Simulation summary

* SnRu$_4$Sc$_5$ in P4/mmm: r2SCAN meta-GGA formation enthalpy -0.62 eV per atom
* ordered Rb0.5K0.5EuAs in P4mm, tetragonal: r²SCAN+rVV10 formation enthalpy -0.96 eV per atom
* MgNi8 in I4/mmm: r2SCAN meta-GGA formation enthalpy 0.01 eV per atom
* NiCuBiO$_4$ in Imma: r²SCAN+U formation enthalpy -0.96 eV per atom
* Mg6CoVO8 in P4/mmm: r²SCAN+U formation enthalpy -2.70 eV per atom
* HfTi2Rh in P4/mmm: r2SCAN meta-GGA formation enthalpy -0.42 eV per atom
* Bi$_2$RhZr$_3$Hf$_3$ in P$\bar{6}$2m: r2SCAN meta-GGA formation enthalpy -0.50 eV per atom
* Ni$_4$HfB$_4$ in P4$_2$/nmc: r2SCAN meta-GGA formation enthalpy -0.43 eV per atom